DFT results

When the Zn_Ni defect (site 2 of 3) in Fe2Pd3Ni3 (Pmmm) (site fraction 1/12) is calculated with r²SCAN (remark: doubtful), the total magnetic moment per cell is 38.77 μB. We ran GGA-PBEsol on the (1 1 0) facet of MnPd3Al4 (P4/mmm) (8.4 Å thick film) and found that its mean density of states in a window of roughly ±0.2 eV centred on E_F is 0.440 states/eV per atom, its spin polarization near the Fermi level is -22.15 % and its maximum local spin moment is 3.006 μB. We ran HSE on manganese(II) hexafluorotitanate (Fm-3m) (remark: doubtful) and found that its harmonic mean of the directional hole effective masses is 1.470 m₀. When NbVFe2 (P4/mmm) is calculated with r2SCAN-L (remark: doubtful: it includes the strain energy of another functional's geometry), the ΔH_f is -0.1 eV per atom. We ran r²SCAN on a neutral O interstitial in Sc2C3N6 (C2/m) (33-atom cell, from the pure elements) and found that its formation enthalpy is 0.6 eV. When a thin (110)-oriented layer of Pd3Te (about 14 Å thick, with platinum in place of the outermost palladium) is calculated with MS-B86bl (remark: doubtful: the cells may differ in a second way, such as a distortion that only some of them made, so their differences needn't come from the stated change), the E_vac − E_F is 4.4 eV. When the (11-20) facet of Ta2NbVN4 (P-6m2) (7.2 Å thick film) is calculated with r2SCAN+rVV10 (remark: doubtful: it includes the strain energy of another functional's geometry), the specific surface energy is 3.4 J/m2. We ran HSE12 on the (11-20) facet of Sr2Zn2GeSn (P-6m2) (8.9 Å thick film) (remark: doubtful: this k-mesh is coarse for a metal) and found that its ionisation energy is 3.7 eV. We ran GGA-PBEsol on the (11-20) facet of Ba2NiGe (R3m) (4.3 Å thick film) and found that its specific surface energy is 0.6 J/m2. When the (1 0 0) facet of SrTcO3 (C2/m) (6.1 Å thick film) is calculated with GGA-PBEsol, the theoretical E_gap is 0.6 eV. When the V_In (q = 0) defect in Zr2AgIn (I4/mmm) (32 atoms/cell) is calculated with HSE, the mean density of states in a window of roughly ±0.4 eV centred on E_F is 0.825 states/eV per atom. When the V_Mo (q = 0) defect (next to 6 N) in Ta2Mo2CN3 (P3m1) (32 atoms/cell) is calculated with r²SCAN, the average nearest-neighbor outward relaxation at the defect site is 0.021 Å and the greatest distance moved by any host atom is 0.158 Å.